Simulation summary

[AM05] HfWTi2Si4 (Pm, #6), on the lattice of HfZrTi2Si4: calculated band gap = 0.00 eV
[DFT-HSE06] AgAlSTe (Cc, #9): calculated band gap = 2.41 eV
[rMS-RPBEl] AgCuAl4 (R-3m, #166), on the lattice of RuCuAl4: calculated band gap = 0.00 eV
[DFT-HSE06] CaLaAuNi (Amm2, #38), on the lattice of CaLaIrNi: calculated band gap = 0.00 eV
[GW (G0W0@PBE)] CaY2SnO6 (R3, #146), +4.5% biaxial strain in the (10-10) plane: calculated band gap = 4.83 eV
[DFT-HSE06] LiBrF2 (P6_3/mmc, #194): calculated band gap = 2.35 eV
[DFT-HSE06] W2CuCS2 (P3m1, #156), on the lattice of Nb2CuCS2: calculated band gap = 0.00 eV
[r²SCAN+SOC] SrAuSb (P-6m2), +1.6% uniaxial strain along [11-20]: calculated band gap = 0.00 eV
[HSEsol] Fr2MnI2Cl4 (I4/mmm, #139), -1% biaxial strain in the (001) plane: calculated band gap = 0.20 eV
[DFT-PBEsol] GaIn4As3P2 (R3m, #160): calculated band gap = 0.00 eV
[DFT-HSE06] Y4Au3Cd (P4/mmm, #123), on the lattice of Y4Au3Zn: calculated band gap = 0.00 eV
[optB88-vdW] LuNi4Ga (F-43m, #216): calculated band gap = 0.00 eV
[DFT-HSE06] BaHfPb2O6 (P4mm, #99): calculated band gap = 1.46 eV
[vdW-DF-C09] AlGaN2 (R3m), +1.6% biaxial strain in the (0001) plane: calculated band gap = 2.42 eV
[vdW-DF-cx] BaMg2S3 (P-3m1, #164): calculated band gap = 1.61 eV
[HSE12s] CuBiS2 (I-42d, #122): calculated band gap = 1.24 eV; vs experiment: CuBiS2 (Pnma): band gap = 1.65 eV (approximate value)
[r²SCAN+D3(BJ)-ATM] YTiHfIr2 (I-4m2): calculated band gap = 0.00 eV
[DFT (LDA)] HfSnSe4 (P-1): calculated band gap = 0.00 eV
[DFT-HSE06] Nb4N5 (I4/m), +1.5% uniaxial strain along [100]: calculated band gap = 0.00 eV
[HISS] K2Li4AsSb (Pmm2, #25): calculated band gap = 1.55 eV
[RS-DDH] LiGeNO (Pmmn, #59): calculated band gap = 3.81 eV
[HISS] Al2Tl2SSe3 (P3m1, #156): calculated band gap = 0.35 eV
[DFT-r2SCAN] VPt (Pm-3m, #221): calculated band gap = 0.00 eV
[TASK] Ti2N2O (I4/mmm, #139), on the lattice of Zr2N2O: calculated band gap = 1.38 eV